DFT results

At the a collision-limit estimate on ωB97M(2)//PBE0-D3(BJ) level, the gas-phase reaction ScCp2H → ScCp2 + H (remark: not checked against measurements) shows a log10 of an upper bound on the high-pressure rate constant in s⁻¹ (200 °C) of -15.4, a log10 of an upper bound on the high-pressure rate constant in s⁻¹ (300 °C) of -9.8 and a log10 of an upper bound on the high-pressure rate constant in s⁻¹ (400 °C) of -5.9.
At the transition-state theory on optB88-vdW//r2SCAN+rVV10 (no better than guessing on published processes) level, the initial uptake of (cyclopentadienyl)tris(dimethylamido)hafnium after the inhibitor N,N-dimethylaniline (100 Pa; a layer with a one-molecule gap in each cell wherever it stays) on bare Ru(0001) versus amorphous HfO2 with 6.7 OH per nm² (precursor at 10 Pa) (remark: r2SCAN+rVV10 missed its lab check on sticking probabilities; first steps on ideal surfaces, not a film's selectivity; one patch of a glass that a learned potential made; this approach missed its lab check on selectivity; uptake on Ru(0001) may be too high) shows a log10 of the uptake rate on Ru(0001) over that on HfO2 (150 °C) of 0.0, a log10 of the uptake rate on Ru(0001) over that on HfO2 (250 °C) of 0.0 and a log10 of the uptake rate on Ru(0001) over that on HfO2 (350 °C) of -0.9.
According to HSE06, a carbon dopant on a selenium site (C_Se) in wurtzite CdSe (remark: spin-orbit coupling matters here, and is left out; a charge may not be stable) has a transition level above valence band (+3/+2) of 0.03 eV, a transition level below conduction band (+3/+2) of 1.55 eV, a transition level above valence band (-1/-2) of 1.47 eV and a transition level below conduction band (-1/-2) of 0.11 eV.
According to RPBE//rev-vdW-DF2, the reaction Si2H6* → 2 SiH3* on Mo(110) precovered with 5.3 Cl per nm² (1.12 nm² cell) (remark: not checked against measurements; an adsorbate has partly split; it may split as it lands; the layer rearranges into a higher form than its reference, and a lower one may exist) has a reaction energy (each species adsorbed separately) of -0.73 eV.
At the rev-vdW-DF2 level, atomic Ti adsorbed on Si-terminated C49-TiSi2(021) (axes a < c < b) shows a shortest bond from adsorbate Ti to surface Si of 2.47 Å and a shortest bond from adsorbate Ti to surface Ti of 2.76 Å.
At the PBEsol level, B2 CdSc in Pm-3m (r²SCAN geometry) shows a product ρλ of resistivity and mean free path (constant mean free path) of 11.5 ×10⁻¹⁶ Ω m².
According to r2SCAN with a full core hole, an O atom (of a hydroxyl; neighbours Ga at 1.88 Å (which has 4 O), Ga at 2.08 Å (5 O); H at 0.977 Å; 0.98 Å from the defect) at interstitial H (charge +1; as a hydroxyl; nearest metals Ga at 2.4 Å, Ga at 2.5 Å, Ga at 2.5 Å, Ga at 2.7 Å and Ga at 2.8 Å) in glassy Ga₂O₃ (1 eV smearing, energy calibration from the experimental ZnO peak position) (remark: not checked against measurements; a learned potential made the glass) has a peak cross-section of the O K-edge absorption (the only peak) of 1.35 Mb.
According to r2SCAN ΔSCF on r2SCAN+rVV10 geometries, a surface O atom (bonded to H and 2 Zn; donating an H bond to O; 0.2 Å above the adsorbate-free surface's top heavy atom) beside reacted EtOH (split into C2H5O (on Zn) and H (on O)) on hydroxylated wz-ZnO(0001) (5.6 μ-OH nm⁻²) (coverage 0.92 × 10¹⁴ cm⁻²) (remark: the slab has an unscreened polarization field; the slab's own field lowers the top's lines by roughly 0.2 eV against the substrate's; other products may be lower) has a core-level O 1s binding energy (from the vacuum level of the adsorbate-free surface, calibrated to one measured line) of 533.49 eV, a core-level O 1s binding-energy shift (relative to the substrate's own line) of 0.22 eV and an initial-state part of the O 1s shift (relative to the substrate's own line) of -0.67 eV.
At the r2SCAN ΔSCF level, an O atom (neighbours Zn at 1.84 Å (which has 4 O), Zn at 1.96 Å (4 O), Zn at 2.00 Å (5 O), In at 2.54 Å (5 O)) in amorphous oxide of In and Zn in the atomic ratio 1:5 (pristine structure from quench run 2) (remark: not checked against measurements; a learned potential made the glass) shows a core-level O 1s binding-energy shift (relative to its element's mean in the defect-free film) of -0.26 eV.
According to HSE06 on r2SCAN geometries, an O atom (bonded to 2 In and 2 Zn; 3.45 Å from the defect) at an O vacancy holding one H (charge -1; as H on metal; the missing O was bonded to 1 Ga and 2 Zn; nearest metals In at 1.6 Å, In at 1.8 Å, Zn at 1.9 Å, Zn at 3.5 Å and In at 3.6 Å) in amorphous mixed oxide of indium, gallium and zinc in the atomic proportions 5:1:3 (remark: such values missed their lab check; a learned potential made the glass; it may ionize in a larger cell; metals trap two of the electrons, and in HSE06 such forms are almost never as stable as charge +1) has a quadrupole coupling C_Q of ¹⁷O of -2.60 MHz.
According to r2SCAN ΔSCF on r2SCAN+rVV10 geometries, a Cl atom (bonded to Mo, and to Ti of the surface; one of 2 alike) of intact adsorbed MoO2Cl2 on bare TiN(100) (coverage 0.86 per nm²) (remark: its lab check passed, but had no case like this) has a core-level Cl 2p3/2 binding energy (from the Fermi level, calibrated to one measured line) of 198.96 eV.
At the HSE06 on r2SCAN geometries level, an In atom (neighbours O at 2.07, 2.10, 2.11, 2.16, 2.20 and 2.48 Å; nearest metal Ga at 3.00 Å; 4.68 Å from the defect) at interstitial H (charge 0; as H on metal; nearest metals Zn at 1.8 Å, In at 2.4 Å, Zn at 2.5 Å, In at 2.9 Å and Ga at 3.2 Å) in a-InGaZnO₄ (low density, 5.53 g/cc) (remark: a learned potential made the glass; this method's Ga and In couplings were 30 to 70% too small in two measured radicals; the isotropic part lacks core polarization; this form is never the stable one in HSE06) shows an isotropic ¹¹⁵In hyperfine coupling of 11.0 MHz, a principal ¹¹⁵In hyperfine value (smallest in size) of 5.8 MHz, a principal ¹¹⁵In hyperfine value (middle in size) of 6.2 MHz and a principal ¹¹⁵In hyperfine value (largest in size) of 21.1 MHz.
According to HSE06, O on C's site next to interstitial H in 4H-SiC in P63mc (4H polytype, charge 0, spin 1/2, on the quasi-cubic site of C, about C1 symmetry, nucleus: Si with 4 C at 1.86 to 1.89 Å, 2.93 Å from the atom with the most spin) (remark: this charge is never the stable one; the isotropic part lacks core polarization) has a principal ²⁹Si hyperfine value (smallest in size) of -19.5 MHz, a principal ²⁹Si hyperfine value (middle in size) of -20.0 MHz and a principal ²⁹Si hyperfine value (largest in size) of -26.0 MHz.
At the r2SCAN on HSE06 geometries level, a complex of a fluorine dopant on an oxygen site and a fluorine dopant on an oxygen site (F_O–F_O) in monoclinic HfO₂ in P2₁/c (charge -1, spin 1/2, on the O site with 3 Hf at a mean 2.08 Å and the O site with 3 Hf at a mean 2.08 Å, about C1 symmetry, nucleus: Hf with 6 O at 2.03 to 2.34 Å, 3.08 Å from the atom with the most spin) shows a net spin on the atom (in its Voronoi cell) of 0.171 electrons.
At the r2SCAN+rVV10 level, the reaction Si-CH3 + CH3OH → Si-OCH3 + CH4 of one molecule with one Si-CH3 bond in Si₂₇C₁₈O₄₅H₅₄ model of organosilicate glass (SiCOH) with a methyl-to-silicon ratio of 2:3 (one representative site, d(Si–C) = 1.83 Å, attacked Si bound to 3 O + 1 C, leaving C to 3 H + 1 Si, ∠Si–C–X = 109°, 111°, 112°) (remark: the glass is a bond-switching model) shows a zero-point correction to the energy of the molecule beside the bond before it reacts (relative to the free gas and the empty glass) of 0.07 eV, a zero-point correction to the transition-state energy (relative to the free gas and the empty glass) of -0.06 eV and a zero-point correction to the reaction energy (from the free gas and the empty glass, with the by-product removed to the gas) of -0.01 eV.
At the transition-state theory on optB88-vdW//r2SCAN+rVV10 level, the reaction C5H13O2Si* + H2O → C5H14O3Si + H* at a full inhibitor layer of trimethoxy(propyl)silane (bound by Si(nPr)(OMe)3 + H* → SiC5H13O2* + CH4O; 2.8 per nm²) on non-crystalline SiO₂ with 4.1 surface OH groups per square nanometer (1.45 nm² periodic slab, gas held at 10 Pa) (remark: r2SCAN+rVV10 missed its lab check on layers' densities and losses; one patch of a glass that a learned potential made; the slab has a lower form) shows a Arrhenius activation energy of the reaction from the adsorbed state (250 °C) of 1.29 eV, a log10 of the rate constant of the reaction from the adsorbed state in s⁻¹ (250 °C) of -1.0, a log10 of the reverse rate constant in s⁻¹ (250 °C) of 4.9, a log10 of the rate constant of desorption of the gaseous product in s⁻¹ (250 °C) of 11.4 and a log10 of the reaction probability per collision (250 °C) of -13.7.
According to rev-vdW-DF2, CH* + OH* formation from CHOH* on the (10-11) plane of ε-TaN with a terminating N layer has a C-O distance in the transition state (breaking bond) of 1.69 Å, a magnitude of the transition state's imaginary frequency (rigid slab) of 321 cm-1, a net Bader charge on the adsorbate in the transition state of -1.00 e and a zero-point correction to the forward barrier of -0.04 eV.
According to PBEsol ΔSCF on r2SCAN+rVV10 geometries, a C atom (in C9H17N2O3Zr; bonded to H, O and 2 C; one of 2 alike) of the adsorbed product of the step O-Zr(C5H5)(NMe2)2* + O3 → O-Zr(NMe2)2(C5H5O3)* (earlier: ZrCp(NMe2)3 binds at O-H and loses NMe2 as HNMe2) on hydroxylated m-ZrO₂(-111) at a bridging OH coverage of 4.5 nm⁻² (coverage 0.75 × 10¹⁴ cm⁻²) (remark: not checked against measurements; the product may have lower forms) has a core-level C 1s binding-energy shift (relative to C bonded to H, 2 C and Zr in gaseous ZrCp(NMe2)3) of 1.19 eV.
At the PBEsol level, wurtzite AlN alloyed with B and Y at 8.33% and 8.33% of the cation sites, respectively (stress-free, Al₄₀B₄Y₄N₄₈ SQS supercell, one configuration, monodomain) (remark: not checked against measurements) shows an elastic constant C11 of 285 GPa, an elastic constant C12 of 103 GPa, an elastic constant C13 of 115 GPa, an elastic constant C33 of 304 GPa and an elastic constant C44 of 93 GPa.
According to ωB97M-V//ωB97X-D3(BJ), the gas-phase dissociative ionization e⁻ + BH(OMe) → BH⁺ + OCH3 + 2 e⁻ (remark: not checked against measurements) has a thermochemical threshold energy at 0 K of 14.74 eV.
At the harmonic transition-state theory on RPBE//rev-vdW-DF2 level, the reaction cyclo[CH(SiI2)CHCHCHCH]* → cyclo[CH(SiI)CHCHCHCH]* + I* on Ru/Si-terminated CsCl-type RuSi(110) shows a log10 of the forward rate constant in s⁻¹ (200 °C) of 10.0, a log10 of the forward rate constant in s⁻¹ (300 °C) of 10.4, a log10 of the forward rate constant in s⁻¹ (400 °C) of 10.7 and a log10 of the backward rate constant in s⁻¹ (300 °C, per site at unit coverages) of 6.4.
According to RPBE + dilute-defect thermodynamics with r2SCAN vibrations, a missing aluminum atom (v_Al) in Ni-Al compound Ni₂Al₃ in P-3m1 (2-fold Wyckoff position with site symmetry 3m.) (remark: the same calculation in r2SCAN missed its lab check on diffusion in compounds) has a log10 of the equilibrium concentration per lattice site at 400 °C (stoichiometric crystal) of -19.1, a log10 of the equilibrium concentration per lattice site at 400 °C (0.2 at.% excess Al) of -19.7 and a log10 of the equilibrium concentration per lattice site at 400 °C (0.2 at.% excess Ni) of -18.2.
According to r2SCAN with HSE06 band edges, interstitial Zn in CuAu-ordered GaAlAs2 in P-4m2 (an ordered alloy) (remark: a lower state may be missing; a charge may not be stable; such peaks were too low in GaN) has an emission peak if radiative (hole capture at charge +1) of 0.87 eV.
According to r2SCAN, a free-standing 1.24 nm thick (111) film of Cu in Fm-3m (6 atomic layers, with 9 F atoms/nm² adsorbed in an ordered layer on the top face, 300 K, current along [10-1]) (remark: not checked against measurements) has a ballistic conductance per width of 13.9 G₀/nm, a ballistic conductance per cross-sectional area of 0.868 ×10¹⁵ S/m², a ratio to the bulk's ballistic conductance per area of 0.739, a ratio to the bulk's conductivity (at the same constant relaxation time) of 0.562 and a ratio to the clean film's ballistic conductance (along the same crystal direction) of 0.719.